DFT results

crystal & case & theory & remark & result \\
\hline
amorphous SiO2 with 4.1 OH per nm² & band of the O-H stretch of weakly hydrogen-bonded OH bonded to Si (one mode per cell) at the reacting site after the step O-H* + (O)2Hf(C5H5)(NMe2)* → (O)3Hf(C5H5)* + HNMe2 (earlier: HfCp(NMe2)3 binds at O-H and loses NMe2 as HNMe2, then the grafted group loses NMe2 as HNMe2 to another O-H), 1.5 nm² cell & rev-vdW-DF2 & not checked against measurements; one small patch, and a learned potential made the glass; the product may have lower forms & infrared intensity I$_{⊥}$ (per cell, field perpendicular to the surface plane) 6.1 km/mol \\
bare ruthenium (0001) substrate & band of the symmetric Ru-Si stretch of SiH bonded to three Ru (one mode per cell) at the reacting site before the step SiH3* → SiH2* + H* (earlier: SiH4 dissociates at its bond to H), cell area 1.0 nm² & rev-vdW-DF2 & not checked against measurements; other bonds also changed, which the equation doesn't show & infrared intensity I$_{⊥}$ (per cell, field perpendicular to the surface plane) 3.0 km/mol \\
bare tungsten (110) substrate & band of the symmetric Ru-C stretch of CH bonded to two C and Ru (mixed with the symmetric W-Ru stretch of Ru bonded to five C and four W; one mode per cell) at the reacting site after the step RuCp2 → Ru(C5H5)* + C5H5*, cell area 1.1 nm² & DFT-PBEsol & not checked against measurements; the product may have lower forms & infrared intensity I$_{⊥}$ (per cell, field perpendicular to the surface plane) 0.0 km/mol \\
β-Si3N4(0001) with 6.0 NH2 and 6.0 NH per nm² & band of the rock of NH2 bonded to two Si (one mode per cell) at the reacting site before the step N-MoF5* + N2H4 → N-MoF4(NHNH2)* + HF (earlier: MoF6 binds at N-H and loses F as HF; one surface proton had also moved), 1.5 nm² cell & DFT-PBEsol & not checked against measurements; rough, from few k-points & infrared intensity per cell, sum of the two in-plane polarizations 34 km/mol \\
Si(001)-(2×1) slab with the remaining surface sites passivated by hydrogen & band of the scissor of SiH2 bonded to Cl and Si (one mode per cell) at the reacting site after the step SiH2Cl2(g) → SiH2Cl* + Cl* (at the two atoms of one dimer (bare Si and bare Si)), cell area 2.4 nm² & r2SCAN+rVV10 & not checked against measurements; the product may have lower forms & infrared intensity I$_{⊥}$ (per cell, field perpendicular to the surface plane) 9.8 km/mol \\
hydroxylated m-HfO$_{2}$($\bar{1}$11) surface (OH coverage: 2.3 nm⁻² terminal, 2.3 nm⁻² bridging) & band of the antisymmetric Hf-O stretch of O bonded to four Hf (mixed with the symmetric Hf-O stretch of OH bonded to two Hf; Hf-O stretch of O bonded to C and Hf; one mode per cell) at the reacting site after the step O-H* + Hf(OMe)4 → O-Hf(OMe)3* + MeOH, cell area 1.3 nm² & rev-vdW-DF2 & not checked against measurements; the product may have lower forms; less sure, as it couples to atoms that were held & infrared intensity I$_{⊥}$ (per cell, field perpendicular to the surface plane) 27 km/mol \\
bare molybdenum (110) substrate & band of the antisymmetric C-H stretch of CH3 bonded to C (4 modes per cell) at the reacting site after the step AlMe2(OiPr) → AlMe(OiPr)* + Me*, cell area 1.1 nm² & r2SCAN+rVV10 & not checked against measurements; the product may have lower forms & infrared intensity I$_{⊥}$ (per cell, field perpendicular to the surface plane) 9.7 km/mol \\
a-InGaZnO$_{4}$ (6.9 OH/nm²) & band of the bend of OH bonded to Hf and In (the higher in wavenumber of 2 such; one mode per cell) at the reacting site before the step O-H* + O-HfCl3* → (O)2HfCl2* + HCl (earlier: HfCl4 binds at O-H and loses Cl as HCl), cell area 1.2 nm² & DFT-PBEsol & not checked against measurements; one small patch, and a learned potential made the glass & infrared intensity I$_{⊥}$ (per cell, field perpendicular to the surface plane) 13 km/mol \\
hydroxyl-covered (0001) face of alpha-Al$_{2}$O$_{3}$ with 15.3 bridged OH groups/nm² & band of the C-C stretch of CH bonded to two C and Hf (mixed with the bend of CH bonded to two C and Hf; C-C stretch of CH3 bonded to C; the 4th highest in wavenumber of 4 such; one mode per cell) at the reacting site after the step O-H* + Hf(MeCp)2Me(OMe) → O-Hf(MeCp)2(OMe)* + CH4, cell area 1.4 nm² & r2SCAN+rVV10 & not checked against measurements; the product may have lower forms & infrared intensity I$_{⊥}$ (per cell, field perpendicular to the surface plane) 0.1 km/mol \\
adsorbate-free Ge(100) with tilted dimers in a p(2×2) arrangement & band of the symmetric C-H stretch of CH3 bonded to Si (3 modes per cell) at the reacting site after the step SiMe3(NMe2) → SiMe3* + NMe2*, cell area 1.3 nm² & DFT-PBEsol & not checked against measurements; the product may have lower forms & infrared intensity I$_{⊥}$ (per cell, field perpendicular to the surface plane) 3.5 km/mol \\
H-terminated diamond(111) (one H per surface C atom) & band of the rock of CH3 bonded to N (mixed with the antisymmetric Hf-N stretch of N bonded to two C and Hf; the 4th highest in wavenumber of 4 such; 3 modes per cell) at the reacting site after the step C-H* + Hf(NMe2)4 → C-Hf(NMe2)3* + HNMe2, cell area 0.9 nm² & DFT-PBEsol & not checked against measurements; the product may have lower forms & infrared intensity I$_{⊥}$ (per cell, field perpendicular to the surface plane) 3.4 km/mol \\
bare copper (110) substrate & band of the symmetric Cu-Cl stretch of Cl bonded to two Cu (one mode per cell) at the reacting site after the step MoO2Cl2 → MoO2Cl* + Cl*, cell area 1.1 nm² & rev-vdW-DF2 & not checked against measurements; the product may have lower forms & infrared intensity I$_{⊥}$ (per cell, field perpendicular to the surface plane) 3.6 km/mol \\
2×1 reconstruction of clean Si$_{0.25}$Ge$_{0.75}$(001) & band of the rock of PH2 bonded to Si (one mode per cell) at the reacting site after the step PH3(g) → PH2* + H* (at the two atoms of one dimer (bare Si and bare Si)), cell area 2.5 nm² & r2SCAN+rVV10 & not checked against measurements; the product may have lower forms & infrared intensity I$_{⊥}$ (per cell, field perpendicular to the surface plane) 1.6 km/mol \\